Computed values

Cl₂ on an isolated monolayer of WS₂, adsorbed without dissociation, 0.72/nm² | rev-vdW-DF2//r²SCAN+rVV10 (remark: not checked against measurements) | adsorption energy E_ads (negative = exothermic): -0.27 eV
SiH3N(CH3)2 adsorbed on Ru/Si-terminated CsCl-type RuSi(110) precovered with 6.2 CO per nm², supercell area of 0.97 nm² | rev-vdW-DF2 (remark: this method missed its lab check on clean surfaces; the surface itself rearranges; an adsorbed state may be short-lived) | E_ads (negative if bound): -1.45 eV
adsorbed RuCl₂(CO)₃ on the Al-terminated (100) surface of RuAl at a preadsorbed Al coverage of 14.9 atoms nm⁻², supercell area of 1.61 nm² | RPBE//rev-vdW-DF2 (remark: the same calculation in rev-vdW-DF2 missed its lab check on clean surfaces; the surface itself rearranges; it may split as it lands; the layer is metastable) | E_ads (negative if bound): -1.64 eV
AlEt3 adsorbed on bare wurtzite ZnO(10-10), adsorbed without dissociation, 0.75/nm² | rev-vdW-DF2//r²SCAN+rVV10 (remark: not checked against measurements; counts from the monomer, though the vapour can be largely dimers) | adsorption energy E_ads (negative = exothermic): -2.46 eV